RPBE gives Sc<sub>3</sub>Rh<sub>4</sub>Al [R-3m] a RPBE-calculated oxygen adsorption energy ΔE_O* of -1.74 eV. RPBE predicts that the (11-20) surface of Cu<sub>34</sub>Ga<sub>11</sub>Al<sub>6</sub> [R3m] (remark: relaxed again to a volume 9% larger than its try's) has a RPBE-calculated oxygen adsorption energy ΔE_O* of -0.06 eV, a RPBE E<sub>ad</sub>(CO) of -0.87 eV and a RPBE adsorption energy difference ΔE_O − ΔE_CO of 0.81 eV. RPBE gives SmPt3Ge (111) [P4mm] a RPBE-calculated oxygen adsorption energy ΔE_O* of 0.55 eV, a RPBE E<sub>ad</sub>(CO) of -1.01 eV and a RPBE adsorption energy difference ΔE_O − ΔE_CO of 1.56 eV. RPBE gives the (110) surface of TiAu<sub>12</sub> [Im-3] a RPBE-calculated oxygen adsorption energy ΔE_O* of 2.78 eV, a RPBE E<sub>ad</sub>(CO) of -0.67 eV and a RPBE adsorption energy difference ΔE_O − ΔE_CO of 3.45 eV.